Within r2SCAN, a TiN(111)/a-HfO$_{2}$/TiN(111) stack with 5.2 × 10¹⁴ cm⁻² of additional O (remark: one small model of the interface) is found to have an interfacial electron transfer into the electrode per unit area (Bader charge analysis) of -10.24 per nm².
a TaN(001)/a-HfO$_{2}$/TaN(001) stack with 4.8 × 10¹⁴ cm⁻² of additional O was studied in HSE06 (remark: one small model of the interface), where its interfacial electron transfer into the electrode per unit area (Bader charge analysis) equals -5.83 per nm².